Calculated properties

β-Si3N4(0001) with 6.0 NH2/nm² and 6.0 NH/nm², band of the rock of NH2 bonded to Si (mixed with the wag of NH2 bonded to Hf and Si; the highest in wavenumber of 3 such; one mode per cell) at the reacting site after the step N-HfCl(NH2)2* + NH3 → N-Hf(NH2)3* + HCl (earlier: HfCl4 binds at N-H and loses Cl as HCl, then NH3 replaces the grafted group's Cl with NH2, releasing HCl (twice)), 1.5 nm² cell; GGA-PBEsol (remark: not checked against measurements; the product may have lower forms; rough, from few k-points); sum of the two in-plane components of the infrared intensity per cell 120 km/mol
aqueous-phase hydrolysis of the Ge-O linkage by water in the Ge(OGeH3)2(OH)-OGeH3 cluster representing GeO2, 3 further explicit waters, in pure water, an alternative to the lowest path found, associative path; PBE0-D3(BJ)/SMD//B3LYP-D4 (remark: this method missed its lab check); Gibbs free energy of activation ΔG‡ at 25 °C for the greatest climb from the reactants or any previously reached minimum 62.3 kJ mol⁻¹